Simulation summary

compound; symmetry; method; remark; calculated bandgap [eV]
Co2YBa2F11; P3_2; r2SCAN+U; -; 3.86
WInO4F; C2/m; HSE06 hybrid DFT; -; 6.12
Ga2TeSeS; Cc; HSE06 hybrid DFT; -; 2.38
Mn5WP6O24; P1; HSE06 hybrid DFT; -; 1.66
K4Ge9O20; I4_1/a; HSE06 hybrid DFT; -; 5.17
Mg2Pd4Zn3; C2/m; r2SCAN meta-GGA; -; 0.00
C26H20N2O2S4; P-1; HSE06 hybrid DFT; -; 1.34
AgTiVO5; C2/c; HSE06 hybrid DFT; -; 2.78
CuPt3Y2Si4; P-4m2; r2SCAN meta-GGA; -; 0.00
PdNi3Tl2Se6; P-3m1; HSE06 hybrid DFT; -; 0.65
Rb4HoTm3Se8; R-3m; HSE06 hybrid DFT; 4f levels left out; 2.74
NaNiRhCl6; P-31c; HSE06 hybrid DFT; -; 3.49